Computed values

SrCaHfTiO$_6$ in No. 216 was studied in r²SCAN + spin-orbit coupling, where its VB split-off energy equals 0.018 eV, its spin-splitting energy ΔE (VB) equals 0.00 meV, its spin-orbit split-off energy of the conduction band equals 0.081 eV and its spin splitting Δ$_{CB}$ equals 0.00 meV.

Within r²SCAN + spin-orbit coupling, barium hexafluorotitanate in No. 225 is found to have a VB split-off energy of 0.032 eV, a spin-splitting energy ΔE (VB) of 0.00 meV, a valence-band spin-splitting constant of 0.00 eV Å, a spin splitting Δ$_{CB}$ of 0.00 meV and a conduction band spin splitting parameter α$_c$ of 0.00 eV Å.

Within r²SCAN + spin-orbit coupling, Li$_2$In$_2$TeSe$_3$ in No. 5 is found to have a VB split-off energy of 0.52 eV, a spin-splitting energy ΔE (VB) of 0.00 meV, a valence-band spin-splitting constant of 0.20 eV Å, a spin splitting Δ$_{CB}$ of 0.00 meV and a conduction band spin splitting parameter α$_c$ of 0.24 eV Å.

Within r²SCAN + spin-orbit coupling, zinc selenide in No. 160 is found to have a VB split-off energy of 0.37 eV, a spin-splitting energy ΔE (VB) of 0.00 meV and a spin splitting Δ$_{CB}$ of 0.00 meV.

AcHTe in P-6m2 was studied in r²SCAN + spin-orbit coupling, where its VB split-off energy equals 0.63 eV, its spin-splitting energy ΔE (VB) equals 21 meV, its valence-band spin-splitting constant equals 0.13 eV Å and its spin splitting Δ$_{CB}$ equals 0.00 meV.

Cs2GeCl6 in Fm-3m was studied in r²SCAN + spin-orbit coupling, where its VB split-off energy equals 0.069 eV, its spin-splitting energy ΔE (VB) equals 0.00 meV, its valence-band spin-splitting constant equals 0.00 eV Å, its spin splitting Δ$_{CB}$ equals 0.00 meV and its conduction band spin splitting parameter α$_c$ equals 0.00 eV Å.

K6SI2Cl2 in C2/m was studied in r²SCAN + spin-orbit coupling, where its VB split-off energy equals 0.059 eV, its spin-splitting energy ΔE (VB) equals 0.00 meV, its valence-band spin-splitting constant equals 0.00 eV Å, its spin splitting Δ$_{CB}$ equals 0.00 meV and its conduction band spin splitting parameter α$_c$ equals 0.00 eV Å.

NaLiMgSe2 in P3m1 was studied in r²SCAN + spin-orbit coupling, where its VB split-off energy equals 0.32 eV, its spin-splitting energy ΔE (VB) equals 0.00 meV and its spin splitting Δ$_{CB}$ equals 0.00 meV.

Within r²SCAN + spin-orbit coupling, ZnGaAlS4 in I-4 is found to have a VB split-off energy of 0.073 eV, a spin-splitting energy ΔE (VB) of 0.00 meV, a valence-band spin-splitting constant of 0.10 eV Å and a spin splitting Δ$_{CB}$ of 0.00 meV.

Within r²SCAN + spin-orbit coupling, Ga$_2$GeSe in No. 122 is found to have a VB split-off energy of 0.27 eV, a spin-splitting energy ΔE (VB) of 0.00 meV, a valence-band spin-splitting constant of 0.09 eV Å, a spin splitting Δ$_{CB}$ of 0.00 meV and a conduction band spin splitting parameter α$_c$ of 0.08 eV Å.

Within r²SCAN + spin-orbit coupling, antifluorite sodium polonide is found to have a VB split-off energy of 2.34 eV, a spin-splitting energy ΔE (VB) of 0.00 meV, a valence-band spin-splitting constant of 0.00 eV Å, a spin splitting Δ$_{CB}$ of 0.00 meV and a conduction band spin splitting parameter α$_c$ of 0.00 eV Å.

Within r²SCAN + spin-orbit coupling, AgInTeSe in No. 24 is found to have a VB split-off energy of 0.45 eV, a spin-splitting energy ΔE (VB) of 13 meV, a valence-band spin-splitting constant of 0.24 eV Å, a spin splitting Δ$_{CB}$ of 0.00 meV and a conduction band spin splitting parameter α$_c$ of 0.11 eV Å.

FrLiZnS$_2$ in No. 119 was studied in r²SCAN + spin-orbit coupling, where its VB split-off energy equals 0.19 eV, its spin-splitting energy ΔE (VB) equals 2 meV, its valence-band spin-splitting constant equals 0.08 eV Å and its spin splitting Δ$_{CB}$ equals 0.00 meV.

Li$_2$MgZnAs$_2$ in No. 115 was studied in r²SCAN + spin-orbit coupling, where its VB split-off energy equals 0.27 eV, its spin-splitting energy ΔE (VB) equals 0.00 meV and its spin splitting Δ$_{CB}$ equals 0.00 meV.

lanthanum fluorosulfide in No. 187 was studied in r²SCAN + spin-orbit coupling, where its VB split-off energy equals 0.17 eV, its spin-splitting energy ΔE (VB) equals 0.00 meV and its spin splitting Δ$_{CB}$ equals 0.00 meV.

CdZnGa$_4$S$_8$ in No. 81 was studied in r²SCAN + spin-orbit coupling, where its VB split-off energy equals 0.076 eV, its spin-splitting energy ΔE (VB) equals 7 meV, its valence-band spin-splitting constant equals 0.12 eV Å and its spin splitting Δ$_{CB}$ equals 0.00 meV.